DFT results

Formula  Space group  System  Method  Remark  Electron band mass [m_0]  expt.
WMo4S4Se6  Cm, No. 8  ultrathin sheet, 1-layer  HSE12  -  0.39  -
ZrPt4S5Se5  Cm, No. 8  ultrathin sheet, 1-layer  HSE06+D3(BJ)  -  0.52  -
Ca2SnSiO6  C2/m, No. 12  -  r²SCAN  -  0.42  -
KTaO3  Amm2, No. 38  -  HSEsol  -  0.39  KTaO3 (phase not stated): electron mass = 0.8 m_e (n-type, slightly oxygen-deficient, from transport, transport measurements)
Hf2SeS3  Pm, No. 6  -  r2SCAN+D3(BJ)  -  0.51  -
β-As2Te3  R-3m  sheet, 2 layers  HSE06+D3  -  0.07  -
CsICl6  R-3m, No. 166  -  LDA  doubtful  0.49  -
BaGaTaO5  C2/c, No. 15  -  MGGAC  -  0.80  -
AlGa3S2Se4  P1, No. 1  -  r²SCAN  -  0.22  -
K2AuBr5  I4mm, No. 107  -  LAK  doubtful  0.63  -
Cs2CuAuI6  I4/mmm, No. 139  -  vdW-DF2  -  0.72  -
Ba2Sr2SeTe3  Cmmm, No. 65  -  HLE17  doubtful  0.47  -
3R-Lu2CCl2  -  -  rev-vdW-DF2  -  0.45  -
Ba8Pd4TeS3  C2/m, No. 12  -  r²SCAN  -  0.55  -
RbKAuAs  Ama2, No. 40  -  r²SCAN  -  0.34  -
CsVCl6  C2/m, No. 12  -  GGA-PBEsol  -  1.56  -
CaSnGe3O9  C2, No. 5  -  GGA-PBEsol  -  0.34  -
BiSeI  P21/m, No. 11  -  rVV10  -  0.20  -
KZrSe2F  P21/m, No. 11  -  LDA  doubtful  0.69  -
chalcopyrite AgGaSe2  I-42d  -  HSE  -  0.12  -
MgZn2Cd3S2Se4  Cm, No. 8  -  r²SCAN  -  0.15  -
Be2Zn2TeS3  Cm, No. 8  -  LDA  doubtful  0.40  -
Cs2K4IBr5  Cmmm, No. 65  -  GGA-PBEsol  -  0.38  -
SnGeS2Se2  P21/m, No. 11  ultrathin sheet, 4-layer  rev-vdW-DF2  doubtful  0.29  -
SnGe3C4  Cm  -  GGA-PBEsol  doubtful: it relaxed to a cell whose proportions differ from the given one's by over 8%  0.10  -
KNaPdSe2  Cmc21  -  HISS  -  0.58  -
K2MnH6  Fm-3m, No. 225  -  r2SCAN+SOC  doubtful  2.40  -
SbAs3N4O4  P1  -  HSE  -  0.51  -
YTaO4  I41/amd, No. 141  -  r2SCAN+rVV10  -  0.61  -
MgCd3Zn2Te5S  Cm  -  r²SCAN  -  0.14  -
LiTaO2  P63/mmc  -  r²SCAN  doubtful  1.63  -
ScInS3  P21/m, No. 11  ultrathin sheet, 2-layer  HSE06+D3  -  0.65  -